Calculations on InGaAl₁₀N₁₀As₂ in #1 with hybrid DFT (HSE06) (remark: doubtful: it includes the strain energy of another functional's geometry) yield a GaAl₅N₅As–InAl₅N₅As mixing energy (Cm endmembers as reference) of -0.254 meV/atom.